Crystal; Symmetry; System; Theory; Remark; Isotropic ¹¹⁹Sn hyperfine coupling a [MHz]; Axial ¹¹⁹Sn hyperfine coupling b (A∥ = a + 2b) [MHz]
monoclinic HfO₂; -; Sn_{Hf}-Sn_{Hf} associate, charge +1, spin 1/2, about C1 symmetry, nucleus: Sn with 6 O at 2.03 to 2.20 Å, part of the defect, 3.88 Å from the atom with the most spin; PBEsol on HSE06 geometries; the isotropic part lacks core polarization; 35.0; 0.54
rutile SnO₂; P4₂/mnm; Y_{Sn} defect, charge +1, spin 1, about C2v symmetry, nucleus: Sn with 6 O at 2.04 to 2.08 Å, 4.76 Å from the atom with the most spin, mean of 4 alike; PBEsol on HSE06 geometries; "not a gapped ground state in this method; the isotropic part lacks core polarization"; 18.2; -0.14
diamond cubic Si; Fd-3m; Sn on Si's site next to Te on Si's site, charge +1, spin 1/2, about C3v symmetry, nucleus: Sn with 3 Si at 2.51 to 2.52 Å and 1 Te at 2.83 Å, part of the defect, 4.35 Å from the atom with the most spin; DD-PBE0 on HSE06 geometries; "probably depends on the cell's size; the isotropic part lacks core polarization"; -8.98; -31.9
GaN; -; Fe_{Ga}-Sn_{Ga} associate, charge 0, spin 2, about Cs symmetry, nucleus: Sn with 4 N at 2.00 to 2.07 Å, part of the defect, 3.25 Å from the atom with the most spin; DD-PBE0 on HSE06 geometries; the isotropic part lacks core polarization; 10.7; -0.83
quartz (SiO₂); P3₂21; Mg_{Si}-Sn_{Si} associate, charge -1, spin 1/2, about C1 symmetry, nucleus: Sn with 4 O at 1.90 to 1.93 Å, part of the defect, 1.93 Å from the atom with the most spin; DD-PBE0 on HSE06 geometries; "HSE06, which gave the structure, may spread the hole too far; the isotropic part lacks core polarization"; 535; -12.6